{"compound": "electron-induced dipolar dissociation of gaseous WSCl4 into Cl⁻ and WSCl3⁺", "method": "B2GP-PLYP-D3(BJ)//ωB97X-D3(BJ)", "remark": "not checked against measurements", "thermochemical threshold energy at 0 K [eV]": 7.05}
{"compound": "interstitial H in a stack of orthorhombic Hf0.5Zr0.5O2 between TiN(111) electrodes", "system": "8.0 Å from the electrode's outer plane at interface 1, in the orthorhombic Hf0.5Zr0.5O2, 6.3×10¹³ per cm²", "method": "HSE06 hybrid DFT", "remark": "one site in one model; run without spin", "number of Bader electrons that the electrode gains from the defect": -0.15, "length of the H atom's shortest bond, to Hf [Å]": 2.09, "Bader charge of the H atom [e]": -0.55}
{"compound": "BSG dielectric containing four boron atoms per 15 silicon atoms (represented by Si30B8O72)", "system": "reaction Si-O + H2O → Si-OH + H-O of one molecule with one Si-O bond, one representative site, d(Si–O) = 1.63 Å, ∠Si–O–Si = 140°, attacked Si bound to 4 O, leaving O to 2 Si", "method": "r²SCAN on r²SCAN+rVV10 geometries", "remark": "barely checked against measurements; the glass is a bond-switching model; probably about 0.2 eV too low, to judge by coupled cluster on molecules", "transition-state energy (relative to the free gas and the empty glass) [eV]": 1.46, "activation barrier (from the molecule's lowest state beside the bond) [eV]": 1.78}
{"compound": "Pd7P3", "space_group": "R-3", "method": "r²SCAN+rVV10//rev-vdW-DF2", "remark": "not checked against measurements; counts from a falsely ferromagnetic state of an element", "harmonic free energy of formation at 200 °C (from solid Pd and black phosphorus) [eV/atom]": -0.525, "harmonic free energy of formation at 300 °C (from solid Pd and black phosphorus) [eV/atom]": -0.528, "harmonic free energy of formation at 400 °C (from solid Pd and black phosphorus) [eV/atom]": -0.532}
{"compound": "an O vacancy near the interface of amorphous Al2O3 on amorphous InGaZn4O7", "system": "5.1 Å into the amorphous Al2O3 from interface 2, total charge +2, reaction: H in the O vacancy + H on a nearby anion → the vacancy + H2", "method": "r2SCAN meta-GGA", "remark": "one path at one site in one model; may include a change elsewhere in the stack; not checked against measurements", "forward barrier [eV]": 1.15, "reverse barrier [eV]": 1.02, "reaction energy (final less initial state) [eV]": 0.14}
{"compound": "SiO2/Si(111) (model 2)", "system": "mean line of the regular Si atoms inside the amorphous SiO2 in a stack", "method": "HSE06 ΔSCF", "remark": "one small model of the interface; includes this model's interface dipole", "core-level Si 2p binding energy (from the valence band maximum of Si, calibrated to one measured line) [eV]": 103.17}
{"compound": "amorphous In-Ga oxide (In:Ga = 2:1)", "system": "O atom (bonded to 3 In; 3.70 Å from the defect) at interstitial H (charge +1; as a hydroxyl; nearest metals Ga at 2.4 Å, In at 2.4 Å, Ga at 2.6 Å, Ga at 2.6 Å and In at 2.8 Å)", "method": "r2SCAN meta-GGA", "remark": "such values missed their lab check; a learned potential made the glass; includes a lasting rearrangement of the glass", "quadrupole coupling C_Q of ¹⁷O [MHz]": 4.37, "field-gradient asymmetry η": 0.41}
{"compound": "SiC", "space_group": "F-43m", "system": "recoiling C atom, bonded to 4 Si, 184-atom cell at 0 K, kicked along [0.32 -0.48 1], 26° from pointing at a bonded neighbour, on a line that passes 0.8 Å from the Si atom 1.7 Å ahead, one trajectory after a recoil of 39.1 eV", "method": "PBEsol on r²SCAN geometries", "remark": "not checked against measurements", "potential energy over the perfect crystal's (at the trajectory's highest frame) [eV]": 26.69}
{"compound": "CCHC(O)CHCCHC* dissociation into CCHCCHCO* and CHC* on Ru(0001)", "method": "optB88-vdW//rev-vdW-DF2", "remark": "not checked against measurements", "reaction energy (each species adsorbed separately) [eV]": 0.18}
{"compound": "van der Waals stack of two oppositely oriented SnSe2 monolayers in the AbC AcB arrangement", "system": "ε_biaxial = +2%, registry given bottom first, anions in caps", "method": "optB86b-vdW", "remark": "not checked against measurements", "electrostatic potential step (vacuum above minus below) [mV]": 36.8, "interlayer shear mode of rigid layers [cm-1]": 20.0, "interlayer breathing mode of rigid layers [cm-1]": 27.9, "mean electrostatic potential at the upper layer's atoms minus the lower's [mV]": 41.4}
{"compound": "bcc quicksilver", "system": "r2SCAN lattice parameters and atomic positions", "method": "r²SCAN+SOC + Boltzmann transport with a constant mean free path", "remark": "not checked against measurements; the lattice has imaginary phonons at 295 K in one or more functionals", "transverse orbital magnetoresistance Δρ/ρ (averaged over three axes, with field times mean free path at 100 T nm) [%]": 0.89, "transverse orbital magnetoresistance Δρ/ρ (averaged over three axes, with field times mean free path at 1000 T nm) [%]": 40, "longitudinal orbital magnetoresistance Δρ/ρ (averaged over three axes, with field times mean free path at 100 T nm) [%]": 0.39, "longitudinal orbital magnetoresistance Δρ/ρ (averaged over three axes, with field times mean free path at 1000 T nm) [%]": 15}
{"compound": "(101) face of alpha-cristobalite SiO2 carrying 4.9 hydroxyls per square nanometre as single silanols", "system": "Hf atom (in C12H15HfO; bonded to O and 10 C, and to O of the surface) of the adsorbed product of the step O-Hf(MeCp)2(OMe)* + H2O → O-Hf(MeCp)2(OH)* + MeOH (earlier: Hf(MeCp)2Me(OMe) binds at O-H and loses Me as CH4), coverage 0.61 × 10¹⁴ cm⁻²", "method": "r²SCAN on r²SCAN+rVV10 geometries", "remark": "the product may have lower forms", "Bader charge of Hf (ground state) [e]": 2.33, "Bader charge of Hf (with the core hole, counting its charge) [e]": 2.28, "adsorbate's gain of Bader electrons with the core hole (which overstates the charge transfer)": 0.19}
{"compound": "surface step CH3CHCO* + O* → CH2CHCO* + OH* on the (0001) face of cobalt", "method": "harmonic transition-state theory on rev-vdW-DF2", "remark": "this method missed its lab check on barriers", "log10 of the forward rate constant in s⁻¹ (200 °C, per site at unit coverages)": 0.4, "log10 of the forward rate constant in s⁻¹ (300 °C, per site at unit coverages)": 2.5, "log10 of the forward rate constant in s⁻¹ (400 °C, per site at unit coverages)": 4.1, "log10 of the backward rate constant in s⁻¹ (300 °C, per site at unit coverages)": 2.6}
{"compound": "bare Si(111), with adatoms and rest atoms (2×2)", "system": "etch step Cl2(g) → 2 Cl (each on 1 Si) (Cl2 breaking its Cl-Cl bond), in-plane supercell area: 1.54 nm2", "method": "r²SCAN+rVV10", "zero-point correction to the reaction energy (from the separated reactants to the product) [eV]": 0.07}
{"compound": "SnPd2Li", "space_group": "Fm-3m", "system": "r2SCAN lattice parameters and atomic positions", "method": "PBEsol + Boltzmann transport with a constant mean free path", "remark": "the same calculation in r2SCAN missed its lab check; the lattice has imaginary phonons at 295 K in one or more functionals", "ordinary weak-field Hall coefficient at 295 K (negative if electron-like) [×10⁻¹⁰ m³/C]": 0.051}
{"compound": "(111)-oriented bixbyite In2O3 with a clean surface", "system": "reaction InCl3(CO)* + 3 H* (on O) → In vacancy holding 3 H + InCl3(CO)(g) at a top In atom (originally bonded to 5 O), in-plane supercell area: 1.78 nm2", "method": "r²SCAN+rVV10", "remark": "not checked against measurements; a state may be metastable; the last uptake includes an O atom's return to its site", "desorption energy of the etch product [eV]": 2.58}